DFT results

[harmonic transition-state theory on r2SCAN+rVV10//rev-vdW-DF2] reaction RuO(Cp)* → Ru(Cp)* + O* on Ru(0001) (remark: the same calculation in rev-vdW-DF2 missed its lab check on barriers): base-10 logarithm of the forward reaction rate constant in s⁻¹ at 200 °C = 11.0, base-10 logarithm of the forward reaction rate constant in s⁻¹ at 300 °C = 11.3, base-10 logarithm of the forward reaction rate constant in s⁻¹ at 400 °C = 11.5, log10 of the reverse reaction rate per site in s⁻¹ at unit coverages and 300 °C = 4.7
[PBEsol on HSE06 geometries] bixbyite In₂O₃ (No. 206), S incorporated on the O sublattice, charge +1, spin 1/2, about C1 symmetry, nucleus: O with 4 In at 2.23 to 2.34 Å and 1 S at 2.38 Å, 2.38 Å from the atom with the most spin (remark: this charge is never the stable one): ¹⁷O isotropic hyperfine coupling constant = -67.5 MHz, anisotropic part b of the ¹⁷O hyperfine interaction (A∥ = a_iso + 2b) = -52.8 MHz, ¹⁷O nuclear quadrupole coupling e²Qq/h = -4.42 MHz, Voronoi atomic spin population ρ = 0.339 electrons